clean Ru(0001), reaction [C4H7O]* + Hf(NEtMe)4 → NEtMe* + [C4H7O]Hf(NEtMe)3* (Hf(NEtMe)4 = tetrakis(ethylmethylamido)hafnium) at a full inhibitor layer of butanal (bound by butanal → C4H7O* + ½ H2; 3.8 per nm²), supercell area of 1.57 nm² by optB88-vdW//r2SCAN+rVV10 (remark: not checked against measurements; a product has no bond to the surface, and might desorb) => reaction energy to the adsorbed products, relative to the separated reactants -0.50 eV
amorphous InGaZnO4 of low density (5.53 g/cm³), O atom (of a hydroxyl; neighbours Ga at 1.94 Å (which has 5 O), In at 2.22 Å (6 O), In at 2.53 Å (6 O); H at 0.999 Å; 1.0 Å from the defect) at interstitial H (charge -1; as a hydroxyl; nearest metals In at 2.5 Å, Ga at 2.6 Å, In at 2.8 Å, In at 2.8 Å and Zn at 2.9 Å) by LAK on r2SCAN geometries (remark: such values missed their lab check; a learned potential made the glass; it may ionize in a larger cell; metals trap two of the electrons, and in HSE06 such forms are almost never as stable as charge +1) => oxygen-17 quadrupolar coupling C_Q -5.00 MHz, asymmetry parameter of the nuclear quadrupole interaction 0.43
perovskite LaLuO3, (001) film at -1% biaxial strain, space group P21/m by LDA (remark: not checked against measurements) => total-energy difference (strained minus stress-free cell) 12.5 meV per formula unit, average in-plane stress (tensile positive) -2.9 GPa
rutile TiO2 (221)[1-10] symmetric tilt grain boundary by r²SCAN (remark: from thin grains and few k-points, so it can be tenths of an eV off; the two grains' band edges are offset, which narrows the gap; may depend on the cell's size) => highest occupied eigenvalue relative to the bulk VBM -0.19 eV, lowest empty level relative to the bulk CBM 0.10 eV
otherwise hydrogen-covered silicon (110) face, gain peak (mostly the Si-H stretch of SiH bonded to three Si) in the infrared difference spectrum (after less before, reacting groups only, field normal to the surface, 20 cm-1 line width) of the step SiH3Cl(g) → SiH3* + Cl* (at two bonded surface atoms (bare Si and bare Si)), simulation cell of 1.3 nm² by r2SCAN+rVV10 (remark: the product may have lower forms) => harmonic frequency 2176 cm^-1
O vacancy occupied by a single H atom in amorphous In-Ga-Zn-O (In:Ga:Zn = 3:1:1) by HSE06 (relaxed in HSE06) (remark: a learned potential made the glass; not checked against measurements; the RPA puts such levels lower in energy; leaves out sites that trap nothing; some of its traps are shallow in r2SCAN, and may ionise in a larger cell) => spread (1σ) of the +1/-1 defect transition level over sites 0.34 eV, site-to-site variation (standard deviation) of the +1/-1 level, after any energetically favorable hop at each charge 0.30 eV
(Ca, Ti) co-doped layered hexagonal GaN with 16.7% Ca and 16.7% Ti on the cation sites, layers held flat, unstressed, disorder represented by a single Ga32Ca8Ti8N48 quasirandom cell by LDA (remark: not checked against measurements) => unit-cell edge length a 3.423 Å, c-axis length 4.546 Å
polar Pca2₁ phase of Hf0.5Zr0.5O2 with 6.25 cat.% Ga and compensating vacancies on 1.56% of O sites, lattice-matched to the polar phase's (001) plane under -1% biaxial strain, own minimum-energy orientation, cation disorder from a single Hf15Zr15Ga2O63 SQS by r²SCAN (remark: not checked against measurements) => energy relative to the polar orthorhombic Pca2_1 film 0.0 meV per formula unit
BHCl2/Mo(110) adsorption system by rev-vdW-DF2 => ΔE_ZPE,ads 0 eV, total net Bader charge summed over the adsorbate atoms -0.82 e, adsorption-induced work function change at a coverage of one adsorbate per 1.12 nm² -0.17 eV, highest unscaled harmonic adsorbate frequency ω_max 1939 cm^-1
α-cristobalite SiO2(101) with 4.9 single silanols per nm², C atom (in C7H11Ru; bonded to H, 2 C and Ru) of the adsorbed product of the step O-H* + Ru(EtCp)(dmpd) → O-Ru(dmpd)* + EtCpH (dmpd = 2,4-dimethylpentadienyl), coverage 0.61 per nm² by r2SCAN ΔSCF on r2SCAN+rVV10 geometries (remark: not checked against measurements; the product may have lower forms) => core-level C 1s binding-energy shift (relative to C bonded to H, 2 C and Ru in gaseous Ru(EtCp)(dmpd), 1.42, 1.43 and 2.20 Å from its heavy neighbours) 0.80 eV, initial-state part of the C 1s shift (relative to C bonded to H, 2 C and Ru in gaseous Ru(EtCp)(dmpd), 1.42, 1.43 and 2.20 Å from its heavy neighbours) 1.14 eV, final-state (screening) part of the C 1s shift (relative to C bonded to H, 2 C and Ru in gaseous Ru(EtCp)(dmpd), 1.42, 1.43 and 2.20 Å from its heavy neighbours) -0.34 eV
180° DW on (010) in o-HfO2 (Pca21), with the tetragonal pattern reversed and the polar layers in register, which is locally Pbca, strained across the polar axis by 0% along a and +1.5% along b by r2SCAN+rVV10 (remark: not checked against measurements) => calculated Eg (of a single domain, on the supercell's k-mesh) 5.0 eV, calculated Eg (with the walls, on the supercell's k-mesh) 4.9 eV, VBM position relative to the single-domain VBM 0.00 eV, CBM shift with respect to the single domain -0.11 eV
gaseous RhCp(CO) by r2SCAN-D4//ωB97X-D3(BJ) => singlet–triplet gap (ET − ES) -1.4 kJ mol⁻¹
molybdenite (molybdenum(IV) sulfide) (space group P6_3/mmc, #194), nitrogen–niobium defect pair (NS–NbMo), 2H polytype, at the measured lattice, charge 0, Cs symmetry, local vibrational mode: the 2nd highest of 4 by GGA-PBEsol => harmonic vibrational frequency 578 cm^-1
gas-phase dissociative ionization e⁻ + SiCl2(SMe2) → SiCl2⁺ + Me2S + 2 e⁻ by B2GP-PLYP-D3(BJ)//ωB97X-D3(BJ) (remark: not checked against measurements) => thermochemical onset at 0 K 10.29 eV
the reaction NH2N* → NH2* + N* on Rh(111) by RPBE//rev-vdW-DF2 (remark: not checked against measurements) => reaction energy with each species adsorbed separately -0.89 eV
adsorption of Ru(acac)3 on bare W(110), non-dissociative adsorption, θ = 0.67 nm⁻² by rev-vdW-DF2 (remark: partly dissociated, with a bond stretched by over 18%; at best metastable, as a reacted form is lower in r2SCAN+rVV10) => shortest bond length between an Ru atom of the adsorbate and an W atom of the surface 2.66 Å